First-principles data

formula & symmetry & case & method & remark & result \\
\hline
YbZn$_{2}$As$_{2}$ & P$\bar{3}$m1, No. 164 & (11$\bar{2}$0) slab, 8.3 Å film & r2SCAN+SOC & doubtful: it includes the strain energy of another functional's geometry & surface energy 0.81 J/m2 \\
HfPd & Cmcm, No. 63 & substitutional Pt on the Pd site (Pt$_{\mathrm{Pd}}$), 1 in 12 & r2SCAN & - & ΔE$_{sub}$ -1.13 eV \\
LaCO & C2/m, No. 12 & (010) slab, 5.9 Å film & r2SCAN & - & CBM depth below vacuum 1.32 eV \\
ZnSb$_{2}$ & P2$_{1}$/c, No. 14 & (100) slab, 9.8 Å film & MS-PBEl & - & E$_{vac}$ − E$_{VBM}$ 4.35 eV \\
NiGaSn & F$\bar{4}$3m, No. 216 & - & r2SCAN+rVV10 & - & DOS near E$_{F}$ (about ±0.4 eV) 0.321 states/eV per atom \\
ordered Ba$_{0.5}$Sr$_{0.5}$Si$_{2}$ & P2/m, No. 10 & - & LDA & - & theoretical bandgap energy 0.00 eV \\
ordered In$_{0.6}$Ga$_{0.4}$P & C2, No. 5 & (100) slab, 18.0 Å film & HSE06@PBE & - & theoretical lowest direct bandgap 1.831 eV \\
YTi$_{2}$Co$_{2}$ & I4/mmm, No. 139 & (100) slab, 16.4 Å film & LDA & - & DOS near E$_{F}$ (about ±0.2 eV) 1.016 states/eV per atom \\